Computed values

Q: What does revTPSS give for the indium aluminum antimonide InAlSb2 in P-4m2, No. 115 (+2% biaxial strain in the (110) plane)?
A: The mean atomic volume is 32.7 Å3/atom.

Q: What does PBE give for the lithium iron telluride Li2FeTe2 in P-4m2, No. 115 (spins ferromagnetic)?
A: The mean atomic volume is 25.7 Å3/atom.